First-principles data

We ran r²SCAN+rVV10 on HgMnSe2 (space group R3m, rhombohedral) (remark: not the ground state) and found that its atomic volume is 27.1 Å³/atom.